Simulation summary

Compound, Space group, Case, Method, Remark, Result
monoclinic hafnia, -, "Si atom occupying a Hf lattice site paired with a Sn atom occupying a Hf lattice site, charge -1, spin 1/2, about C1 symmetry, nucleus: O with 2 Hf at 2.04 to 2.06 Å and 1 Sn at 2.16 Å, 2.16 Å from the atom with the most spin", DFT-HSE06, this charge is never the stable one, ¹⁷O isotropic hyperfine coupling constant -29.9 MHz; uniaxial hyperfine constant b of the oxygen-17 nucleus (A∥ = a + 2b) -8.17 MHz; oxygen-17 quadrupole coupling constant (QCC) 1.28 MHz; EFG asymmetry parameter η 0.73; integrated spin magnetization in the atom's Voronoi volume 0.053 electrons; N_s↑ − N_s↓ in the atom's PAW sphere 0.004 electrons
monoclinic zirconium dioxide, -, "Hf atom occupying a Zr lattice site paired with a La atom occupying a Zr lattice site, charge 0, spin 1/2, about C1 symmetry, nucleus: O with 1 Hf at 2.04 Å, 1 O at 2.11 Å, 1 Zr at 2.12 Å and 1 La at 2.38 Å, with the most spin", DD-PBE0 on HSE06 geometries, "a lower, rearranged state exists", ¹⁷O isotropic hyperfine coupling constant -52.5 MHz; uniaxial hyperfine constant b of the oxygen-17 nucleus (A∥ = a + 2b) -77.7 MHz; oxygen-17 quadrupole coupling constant (QCC) -7.81 MHz; integrated spin magnetization in the atom's Voronoi volume 0.471 electrons
alpha-aluminum oxide, R3̄c, "Zn atom occupying an Al lattice site paired with H in an interstitial position, charge +1, spin 1/2, about C1 symmetry, nucleus: O with 3 Al at 1.89 to 1.98 Å, with the most spin", PBEsol on HSE06 geometries, -, ¹⁷O isotropic hyperfine coupling constant -23.9 MHz; uniaxial hyperfine constant b of the oxygen-17 nucleus (A∥ = a + 2b) -77.1 MHz; oxygen-17 quadrupole coupling constant (QCC) -7.13 MHz; integrated spin magnetization in the atom's Voronoi volume 0.496 electrons